Computed values

compound; symmetry; case; method; isotropic surface stress f (tensile positive) [N/m]
Al2Se3 (aluminum selenide); #9; (010) surface, top layer Al, then AlSe3; r²SCAN; -0.1
(001)-oriented CuAu-I ordered GaInAs2 surface; -; top layer half a plane of In, then As; r2SCAN+rVV10; 0.5
(10-14)-oriented Zr5C4 surface; #166; top layer Zr (out of ZrC), then C (out of ZrC), Zr (out of ZrC), C (out of ZrC) and Zr; r²SCAN; -1.9
(10-10)-oriented hexagonal close-packed yttrium surface; -; top layer Y, then Y; r²SCAN; 0.6
(010)-oriented Bi2Ba2O2Se3 surface; #12; top layer Se (out of Bi2Ba2O2Se3), then Ba2Bi2O2Se2 (out of Bi2Ba2O2Se3) and Bi2Ba2O2Se3; r2SCAN+rVV10; -0.3
Cs2CeCl6 (cesium hexachlorocerate(IV)); #164; (01-11) surface, top layer 2 Cl, then Cl; r2SCAN+rVV10; 0.1
K2IrF6; P-3m1; (0001) surface, ending in K over 3 F; r²SCAN; 0.0
(110)-oriented Zn13Co surface; #12; top layer Zn, then 2 Zn; r²SCAN; 2.5
(110)-oriented L21 AlZrCo2 surface; -; top layer AlZrCo2, then AlZrCo2; r²SCAN; 2.4
Ca3Pt7Al2; R-3m; (01-12) surface, ending in Pt2Al over Ca; r²SCAN; 1.7
PaCl5 (protactinium pentachloride); #15; (010) surface, top layer Cl, then 2 Cl; r2SCAN+rVV10; -0.1
(01-18)-oriented tetradymite-type Sb2Te2Se surface; #166; top layer Te, then Sb; r2SCAN+rVV10; 0.0